An O atom (bonded to 2 Ga and 1 Zn; 2.45 Å from the defect) at interstitial H (charge -1; as a hydroxyl; nearest metals Ga at 2.3 Å, Ga at 2.3 Å, Zn at 2.8 Å, Zn at 3.0 Å and In at 3.0 Å) in amorphous In-Ga-Zn oxide (In:Ga:Zn = 1:2:1) was studied in r2SCAN meta-GGA (remark: not checked against measurements; a learned potential made the glass; metals trap two of the electrons, and in HSE06 such forms are almost never as stable as charge +1; includes a lasting rearrangement of the glass; without the cell's charged background, about 0.2 eV higher per unit of positive charge; with the core hole its sign may differ), where its initial-state O 1s binding-energy shift (relative to its element's mean in the defect-free film) equals -0.49 eV and its initial-state O 1s binding-energy shift (relative to the same atom without the defect) equals -0.32 eV.
C on O's site next to Ta on Hf's site in monoclinic HfO2 [P21/c] (in its lowest form at each charge) was studied in HSE06 hybrid DFT (remark: the supercell may bias an open shell's anisotropy; not checked against measurements), where its lowest principal value of the elastic dipole (positive if it expands the crystal) (charge -2, Fermi level at the valence band top) equals 1.9 eV, its middle principal value of the elastic dipole (positive if it expands the crystal) (charge -2, Fermi level at the valence band top) equals 2.7 eV and its highest principal value of the elastic dipole (positive if it expands the crystal) (charge -2, Fermi level at the valence band top) equals 12.2 eV.
gaseous Ga(OH)(Me-amd)2 (name: bis(N,N'-dimethylacetamidinato)(hydroxo)gallium) was studied in ωB97X-D3(BJ), where its largest N-Ga-O angle equals 121 degrees.
Within DLPNO-CCSD(T)/CBS//B3LYP-D4 plus ωB97M-V/SMD solvation, Si–Si bond cleavage in the silicon cluster model SiH3-SiH3 by NH3 in water (3 additional explicit waters, etchant concentration 1 mol/L, direct mechanism with no adduct formation, alternative to the lowest-energy path located) (remark: this method missed its lab check; rough, as a constrained structure stands in for a saddle) is found to have a Gibbs energy barrier at 25 °C (largest rise from the reactants or any minimum reached first) of 155.9 kJ/mol.
Within r2SCAN meta-GGA, vanadium (V, which isn't a vacancy) on Ga's site in beta-Ga2O3 [C2/m] (in its lowest form at each charge) (remark: the supercell may bias an open shell's anisotropy; not checked against measurements) is found to have a slope of the formation energy with tensile biaxial strain in the (001) plane (charge +1, Fermi level at the valence band top) of 19 meV/% and a slope of the formation energy with tensile strain under uniaxial stress along [100] (charge +1, Fermi level at the valence band top) of 21 meV/%.
Within DFT (PBEsol), the band of the bend of CH bonded to two C and Hf (the 5th highest in wavenumber of 6 such; 2 modes per cell) at the reacting site after the step O-H* + (O)2Hf(C5H5)(NMe2)* → (O)3Hf(C5H5)* + HNMe2 (earlier: HfCp(NMe2)3 binds at O-H and loses NMe2 as HNMe2, then the grafted group loses NMe2 as HNMe2 to another O-H) on OH-terminated amorphous SiO2 (4.1 OH nm⁻²) (supercell cross-section 1.5 nm²) (remark: not checked against measurements; one small patch, and a learned potential made the glass; the product may have lower forms) is found to have an infrared intensity (per cell, field normal to the surface) of 2.0 km/mol.
substitutional Co on the Rh site at the Σ3 (112)[1-10] symmetric tilt grain boundary of CsCl-type RhAl (Rh substitutional site, 1.4 Å off the boundary plane, 1 solute/0.87 nm²) was studied in r2SCAN meta-GGA (remark: not checked against measurements), where its segregation energy from a substitutional site in bulk RhAl (negative if bound) equals -0.17 eV.
Within r2SCAN meta-GGA, the carbon-selenium pair (CP–SeP) in InP (indium phosphide) (charge 0, atom: C with 4 In at 2.20 to 2.24 Å, part of the defect) is found to have a Bader charge of C (ground state) of -1.15 e.
The reaction Si-N + CH3OH → Si-OCH3 + H-N of one molecule with one Si-N bond in amorphous SiOCN with 11 at.% H (Si40O40N18C10H14 model) (one representative 1.78 Å bond forming Si–N–Si angles of 109° and 126°, with 1 O, 2 N and 1 C ligands on the attacked Si and 3 Si on the leaving N) was studied in r²SCAN+rVV10 (remark: this method missed its lab check on reaction energies; the glass is a bond-switching model; the attacked bond doesn't fully break), where its free energy of reaction (each gas at 1 bar, 25 °C) equals 2.20 eV, its free energy of reaction (each gas at 1 bar, 400 °C) equals 2.96 eV and its free energy of reaction (each gas at 1 bar, 900 °C) equals 3.92 eV.
Within r²SCAN+rVV10, rutile TiO2 with 1 Y for Ti and 1 Sb for Ti in 16 formula units (lowest arrangement found, stress-free, space group Cm, the ideal rutile cell's axes a ≤ b) (remark: not checked against measurements; the rutile cell can't hold a distortion that may lower it) is found to have a lattice constant a of 4.620 Å, a lattice constant b of 4.620 Å, a lattice constant c of 3.001 Å, a volume per formula unit of 32.03 Å³ and a largest deviation of a cell angle from 90° of 0.5 degrees.
Within LAK with a full core hole on r²SCAN geometries, an O atom (neighbours Zn at 1.95 Å (which has 4 O), Zn at 1.98 Å (4 O), In at 2.09 Å (5 O), In at 2.21 Å (5 O)) in amorphous In-Zn oxide (In:Zn = 1:2) (defect-free, quenched sample 3, 1 eV broadening, energy scale calibrated to ZnO's measured peak) (remark: such values missed their lab check; a learned potential made the glass) is found to have an onset of the O K-edge absorption (where the cross-section reaches 0.25 Mb) of 531.77 eV, a centroid of the O K-edge absorption (over 528 to 548 eV) of 538.69 eV, a peak energy of the O K-edge absorption (1st of 4 peaks) of 533.2 eV, a peak energy of the O K-edge absorption (2nd of 4 peaks) of 535.9 eV, a peak energy of the O K-edge absorption (3rd of 4 peaks) of 537.6 eV and a peak energy of the O K-edge absorption (4th of 4 peaks) of 545.9 eV.
Within r²SCAN+rVV10 on r²SCAN geometries, the recoil ejection of F from the surface of initially bare diamond(100), with symmetric dimers (2×1), then modified (added F: 2.0 per nm²) (kick along the outward normal to the F atom, which has 1 F-C bond to the surface and is outermost, 1.01 nm² cell at 0 K) (remark: the same calculation in r2SCAN missed its lab check on differences between elements' cohesive energies) is found to have a frozen-atom removal energy (to take neutral F far away with every atom frozen) of 5.12 eV.
Ga–P bond cleavage in Ga(OH)2(H2O)-PH2 (a cluster model of GaP) by H3PO4 in aqueous solution (3 additional explicit waters, etchant concentration 1 mol/L, via initial coordination of the entering group to the metal) was studied in PBE0-D3(BJ)/SMD//B3LYP-D4 (remark: this method missed its lab check; the metal has fewer neighbors than in many solids, so may react far more easily than its film; the metal may hold too few waters; ωB97M-V's barriers on metals are below measured ones), where its log10 of the Eyring rate per bond in s⁻¹ (25 °C, 1 mol/L of etchant) equals 1.9.
the reactant-complex minimum on the gas-phase potential energy surface for the oxidative addition RhH(PF3)3 + HI → RhH2I(PF3)3 (spin-zero state) was studied in PBE0-D3(BJ)//ωB97X-D3(BJ) (remark: not checked against measurements), where its enthalpy at 298 K relative to the separated reactants equals -48.2 kJ/mol.
Within r²SCAN-D4/SMD//B3LYP-D4, the aqueous cleavage of the Si-O bond of SiF3-OSn(OH)3 (a cluster model of a silicate of Sn) by HF with H3O⁺ (3 further explicit waters, etchant at 1 mol/L, its parts already together, associative path) (remark: this method missed its lab check; includes the metal's uptake of water; the metal may hold too few waters; forms with a further bridge, which can be much lower, were left out) is found to have a Gibbs energy of the third intermediate relative to the separated reactants (adduct, 25 °C) of -71.7 kJ/mol, a Gibbs energy of the fourth transition state relative to the separated reactants (Si-O breaks and H transfer, 25 °C) of -41.1 kJ/mol and a Gibbs energy of the product complex relative to the separated reactants (25 °C) of -55.1 kJ/mol.
An added O atom (bonded to 5 Ti at 2.10 to 2.22 Å; 2.3 Å into the electrode from the electrode's outer plane) at interstitial O (2.3 Å into the electrode from the electrode's outer plane) in a stack of amorphous ZrO2 capacitor with TiN(001) electrodes and 5.2 excess O atoms per nm² was studied in r²SCAN ΔSCF (remark: atoms' shifts narrowly missed their lab check; one small model of the interface; includes a wider rearrangement of the stack; atoms move off their sites; the shift's zero is unsure by a few tenths of an eV; includes this model's interface dipole), where its core-level O 1s binding-energy shift (relative to the mean line 3 to 5.5 Å from the metal in the amorphous ZrO2 without the defect) equals 0.94 eV.
a 2D Al2Te3 monolayer of the α-In2Se3 structure type (polar initial geometry, 4-coordinated metal lower and 6-coordinated metal upper, then relaxed) was studied in HSE06 on r²SCAN+rVV10 geometries (remark: not checked against measurements), where its theoretical band gap equals 1.47 eV.
Within r²SCAN + transition-state theory with r²SCAN vibrations, Al6Re [Cmcm] (0.2 at.% excess Al) (remark: this method missed its lab check on diffusion in compounds; a lower path may exist; may depend on the cell's size) is found to have a Arrhenius activation energy at 300 °C of the net-transport (not tracer) diffusivity of Re (along c) of 3.93 eV, a log10 of the net-transport (not tracer) diffusivity of Re in cm²/s at 100 °C (along c) of -55.7, a log10 of the net-transport (not tracer) diffusivity of Re in cm²/s at 300 °C (along c) of -37.1, a log10 of the net-transport (not tracer) diffusivity of Re in cm²/s at 400 °C (along c) of -32.0, a prefactor of the net-transport (not tracer) diffusivity of Re (along c) of 0.003 cm²/s and an activation volume of the net-transport (not tracer) diffusivity of Re (along c) of 1.06 atomic volumes.
Within DD-PBE0 on HSE06 geometries, the gallium-vacancy pair (GaHf–VO) in ordered Hf0.5Zr0.5O2 [Pc] (polar orthorhombic phase, Hf and Zr in alternate (001) planes, charge 0, spin 1/2, on the O site with 2 Hf and 1 Zr at a mean 2.11 Å, about C1 symmetry, nucleus: Ga with 5 O at 1.99 to 2.27 Å, part of the defect and with the most spin) (remark: this charge is never the stable one) is found to have a quadrupole coupling eQVzz/h of ⁶⁹Ga of 13.6 MHz and a net spin on the atom (in its Voronoi cell) of 0.421 electrons.
Co interstitial in a-Sc2O3 (q = +2, mean over supercells) was studied in r2SCAN meta-GGA (remark: a learned potential made the glass), where its Bader charge of Co (at the start of migration) equals 1.25 e, its net spin moment (at the start of migration) equals 3 μB, its distance from Co to its nearest atom (at the start of migration) equals 1.91 Å and its strain energy of the glass (at the start of migration) equals 2.86 eV.
Within RPBE//rev-vdW-DF2, Al(CH3)2/Al-terminated RuAl(100) with an F precoverage of 14.9 nm⁻² (cell cross-section 1.07 nm^2) (remark: the same calculation in rev-vdW-DF2 missed its lab check on clean surfaces; the surface itself rearranges; it binds differently on the clean surface) is found to have a change in adsorption energy from the clean surface (positive if weaker) of -1.79 eV.
The magnesium-tantalum pair (MgZr–TaZr) in monoclinic O2Zr [P21/c] (charge 0, spin 1/2, about C1 symmetry, nucleus: Ta with 7 O at 1.87 to 2.29 Å, part of the defect, 4.26 Å from the atom with the most spin) was studied in DD-PBE0 on HSE06 geometries (remark: transition-metal guests' couplings missed their lab check; this charge is never the stable one; the PAW potential made test molecules' isotropic parts too large; the isotropic part lacks core polarization), where its isotropic ¹⁸¹Ta hyperfine coupling a equals -0.35 MHz.
Within r²SCAN+rVV10//rev-vdW-DF2, the reaction SiH2Cl2* → SiHCl2* + H* on Si-terminated NiSi2(111) precovered with 15.6 Ni per nm² (1.15 nm² cell) (remark: the same calculation in rev-vdW-DF2 missed its lab check on clean surfaces' barriers; it binds differently on the clean surface) is found to have an energy of the transition state less that on the clean surface, both relative to the gas of -2.30 eV.
Within DFT (PBEsol), a single Ti adatom on Ti(0001) with the in-plane lattice expanded by 3% in both directions (remark: not checked against measurements) is found to have a hopping diffusion barrier in the easiest direction of 0.069 eV.
Within LC-ωPBE-D3(BJ)/SMD//B3LYP-D4 with no outer waters, the aqueous conversion of [Cu(NH3)4(H2O)]³⁺ (square pyramidal, singlet) to [Cu(NH3)4(H2O)2]³⁺ (octahedral, singlet) (balanced by liquid water) (remark: not checked against measurements) is found to have a standard Gibbs energy change at 25 °C of -2.7 kJ/mol.
The ligand transfer F* + AlH(CH3)2 → H* + AlF(CH3)2, which hands H to a top Hf atom (originally bonded to 6 F) on non-crystalline HfF4 (1.39 nm^2 surface supercell) was studied in r²SCAN+rVV10 (remark: one site of one small amorphous model), where its zero-point correction to the activation barrier (from the adsorbed state) equals -0.01 eV, its zero-point correction to the transition-state energy (relative to the separated reactants) equals 0.10 eV, its zero-point correction to the adsorption energy before reaction equals 0.1 eV and its zero-point correction to the reaction energy (from the separated reactants to the separated products) equals 0.01 eV.
Within r2SCAN meta-GGA, cubic GaP (gallium phosphide) [F-43m] ((111)[11-2] shear loading, all other σij = 0) (remark: on a coarse k-mesh that may miss the band edges) is found to have a band gap (at r2SCAN's highest stress) of 0.00 eV.
Within PBEsol on r²SCAN geometries, Si on Zr's site (2.1 Å into the orthorhombic Hf0.5Zr0.5O2 from the electrode's outer plane that the polarization points towards; nearest its centre are Si at 0.0 Å, O at 1.8 Å and Ti at 2.6 Å) in a stack of Hf0.5Zr0.5O2 (orthorhombic) between TiN(111) contacts (remark: atoms' shifts narrowly missed their lab check; one small model of the interface; includes a wider rearrangement of the stack; atoms move off their sites; the stack's own moments are left out) is found to have an initial-state Zr 3d binding-energy shift caused by the defect (one atom 3.3 Å from the defect's centre) of -0.67 eV, an initial-state N 1s binding-energy shift caused by the defect (one atom 3.4 Å from the defect's centre) of 0.02 eV, an initial-state Ti 2p binding-energy shift caused by the defect (one atom 3.5 Å from the defect's centre) of -0.47 eV and an initial-state O 1s binding-energy shift caused by the defect (one atom 3.6 Å from the defect's centre) of -0.10 eV.
Within DFT-LDA, SrZrO3 perovskite (2 Bi_Sr + 1 Sr vacancy per 8 f.u.) (most stable configuration found, stress-free, Pm symmetry, pseudocubic setting (a ≤ b ≤ c)) (remark: the same calculation in r2SCAN+rVV10 missed its lab check; the cell is polar, so this may be a frozen ferroelectric's response) is found to have a soft-mode frequency along a of 98 cm-1, a soft-mode frequency along b of 69 cm-1, a soft-mode frequency along c of 59 cm-1, a soft-mode share of the ionic permittivity along a of 0.15, a soft-mode share of the ionic permittivity along b of 0.12 and a soft-mode share of the ionic permittivity along c of 0.15.
SiH2Cl2(ads) on Si-terminated t-WSi2(112) (O precoverage = 14.5 nm⁻²) (cell cross-section 1.24 nm^2) was studied in rev-vdW-DF2 (remark: this method missed its lab check on clean surfaces; the surface itself rearranges; it may split as it lands; the layer has a lower arrangement that the search missed; may include a further rebuilding of the surface), where its adsorption energy (negative if bound) equals -0.41 eV and its change in adsorption energy from the clean surface (positive if weaker) equals -0.03 eV.
Within DFT (PBEsol), the Au impurity on the (110) surface of cubic Mo [Im-3m] (Au incorporated in the step-edge row by replacing one Mo, Au–Au spacing 8.1 Å along the step, steps running along [1-11] between 11.5 Å terraces on non-reconstructed vicinal (5 4 -1)) is found to have a height above the unrelaxed step edge of 0.02 Å, an offset from the unrelaxed step edge towards the lower terrace of -0.04 Å and a shortest Au-Mo distance of 2.74 Å.
The sulfur-vacancy pair (SN–VN) in AlN (aluminum nitride) (charge -1, spin 1/2, about C1 symmetry, nucleus: Al with 3 N at 1.94 to 1.97 Å, with the most spin) was studied in HSE06 hybrid DFT (remark: the isotropic part lacks core polarization), where its isotropic ²⁷Al hyperfine coupling a equals 357 MHz and its axial ²⁷Al hyperfine coupling b (A∥ = a + 2b) equals 17.8 MHz.